Calculations on YSc2Ni (#62) with r2SCAN yield a minimum scandium–nickel bond distance d_min of 2.57 Å and a minimum yttrium–nickel bond distance d_min of 2.68 Å. Calculations on Mg4NiPtIn2 (#187) with r2SCAN yield a modulus of rigidity (G) of 33.6 GPa, a Young's modulus E of 88.5 GPa, a Poisson coefficient of 0.32, a density of 6.33 g/cm³, an inverse volume compressibility of 78.2 GPa and an A^U of 0.39. With r²SCAN+U+rVV10, we obtain for Cs2MoI2Cl4 (#139) a net spin moment of 0.00 μB per atom. Calculations on KCuHF6 (P1) with r2SCAN yield a net spin moment of 0.11 μB per atom. With r2SCAN, we obtain for TaAu5 (#12) a density of states at the Fermi level of 0.42 per eV per atom. With r2SCAN, we obtain for Ba2AgSn3 (#69) an average QTAIM charge of Ba of 1.29 e, an average QTAIM charge of Ag of -0.53 e and an average QTAIM charge of Sn of -0.68 e. Calculations on UPuRuPd (#216) with r2SCAN yield an absorption cross section per particle volume (C_abs/V) for a small sphere immersed in water, 400 to 700 nm of 8.1 μm²/μm³ and an absorption cross section per particle volume (C_abs/V) for a small sphere immersed in water, 700 to 1350 nm of 2.2 μm²/μm³. With r2SCAN, we obtain for Ta4NbRu5 (P4/mmm) a theoretical bandgap energy of 0.00 eV. With r2SCAN, we obtain for Sc3Cu2Ga (P4/mmm) a product of resistivity and electron mean free path along the least favourable axis of 16.5 ×10⁻¹⁶ Ω m². Calculations on ZrCoAs (#62) with r2SCAN yield a bulk elastic modulus of 169 GPa. With r2SCAN, we obtain for ZnAlON (#29) a splitting of the top two valence bands of 0.00 eV. Calculations on LaNiRhZn (#160) with r2SCAN yield an imaginary dielectric function ε_2 (interband only) at 3 eV of 13 and an imaginary dielectric function ε_2 (interband only) at 5 eV of 5.0. With r2SCAN, we obtain for Gd2Cu2O2SeS (#99) an electron effective mass of 0.41 m0. With r2SCAN, we obtain for YRh2GeSi (#107) an E_form of -1.08 eV per atom. Calculations on C18H13NO (C2/c) with r²SCAN+rVV10 yield an average volume per atom of 9.3 Å^3/atom. Calculations on Sc2PtGa2 (#127) with r2SCAN yield an imaginary dielectric function ε_2 (interband only) at 3 eV of 10 and an imaginary dielectric function ε_2 (interband only) at 5 eV of 11. With r2SCAN, we obtain for Mg2Rh3O8 (#12) a plasma frequency of 1.31 eV, a root-mean-square Fermi velocity of 1.44 ×10⁵ m/s, a ρλ of 44.3 ×10⁻¹⁶ Ω m², a minimum plasma frequency of 0.27 eV, a plasma frequency along the direction where it is highest of 2.10 eV and a resistivity–mean free path product along the best axis of 17.5 ×10⁻¹⁶ Ω m². Calculations on MgGa9Al2 (#123) with r2SCAN yield an intensity reflection coefficient at 450 nm of 93 %, an intensity reflection coefficient at 550 nm of 93 %, an intensity reflection coefficient at 633 nm of 93 % and an intensity reflection coefficient at 650 nm of 93 %. With r²SCAN+rVV10, we obtain for Cs2LiTlBr6 (#225) an electron effective mass of 0.31 m0. With r2SCAN, we obtain for Ba12SrPd7 (#148) a Ba-5d N(E_F) per eV per Ba atom of 0.44, a Sr-4d N(E_F) per eV per Sr atom of 0.20 and a Pd-4d N(E_F) per eV per Pd atom of 0.022. Calculations on MgAl2Si2 (#164) with r2SCAN yield an imaginary dielectric function ε_2 (interband only) at 3 eV of 45 and an imaginary dielectric function ε_2 (interband only) at 5 eV of 7.4. Calculations on Ti4Rh7Si6 (#229) with r2SCAN yield a minimum rhodium–silicon bond distance d_min of 2.43 Å and a minimum titanium–rhodium bond distance d_min of 2.77 Å. Calculations on LiGdCu2P2 (#164) with r2SCAN yield a plasma frequency of 1.75 eV, a root-mean-square Fermi velocity of 6.08 ×10⁵ m/s, a ρλ of 105 ×10⁻¹⁶ Ω m², a minimum plasma frequency of 1.66 eV, a plasma frequency along the direction where it is highest of 1.91 eV and a resistivity–mean free path product along the best axis of 92.1 ×10⁻¹⁶ Ω m². Calculations on Y3Mg2Ga (#164) with r2SCAN (remark: metallic, and in good metals electrons carry most of the heat) yield a ratio of bulk modulus to shear modulus of 1.54, a longitudinal wave velocity of 4.82 km/s, a shear sound velocity of 2.84 km/s, an average sound speed v_avg of 3.15 km/s, a Debye characteristic temperature of 318 K and a κ_min of 0.67 W m-1 K-1. Calculations on Bi2OSF2 (#26) with r²SCAN+rVV10 yield an electron density-of-states effective mass of 1.9 m0, an effective density of states at the conduction band edge at room temperature of 6.6e+19 cm^-3, a CB1–CB2 separation of 0.00 eV, a m_h of 1.6 m0, a hole density-of-states effective mass of 2.8 m0 and an effective density of states in the valence band at room temperature of 1.2e+20 cm^-3. Calculations on Y8As3Se5 (#166) with r2SCAN yield an elastic modulus c11 of 146 GPa, an elastic modulus c12 of 41.0 GPa, an elastic modulus c13 of 57.4 GPa, an elastic modulus c33 of 123 GPa, an elastic modulus c44 of 67.8 GPa and an elastic modulus c14 of -23.2 GPa. Calculations on Ti6SiAs2 (#189) with r2SCAN yield an average volume per atom of 15.9 Å^3/atom. With r²SCAN+U+rVV10, we obtain for Co(OH)F (#160) an E_form of -1.62 eV per atom. With r2SCAN, we obtain for Zr3Al5 (#47) a Zr-4d N(E_F) per eV per Zr atom of 0.80 and an Al-3p N(E_F) per eV per Al atom of 0.15. With r²SCAN+U, we obtain for NaUTiO5 (#15) an average volume per atom of 16.1 Å^3/atom. With r2SCAN, we obtain for CaPd2Ga3 (#191) an imaginary dielectric function ε_2 (interband only) at 0.5 eV of 57, an imaginary dielectric function ε_2 (interband only) at 0.75 eV of 50, an imaginary dielectric function ε_2 (interband only) at 1 eV of 27, an imaginary dielectric function ε_2 (interband only) at 1.25 eV of 19, an imaginary dielectric function ε_2 (interband only) at 1.5 eV of 12 and an imaginary dielectric function ε_2 (interband only) at 2 eV of 8.8. With r²SCAN+rVV10, we obtain for C18H12CuN6S4 (#2) a Cu 3d orbital occupancy per atom of 9.5, an occupied Cu 3d band center relative to the valence band maximum of -3.10 eV, a C 2p orbital occupancy per atom of 2.5, an occupied C 2p band center relative to the valence band maximum of -6.17 eV, a N 2p orbital occupancy per atom of 3.3 and an occupied N 2p band center relative to the valence band maximum of -5.23 eV.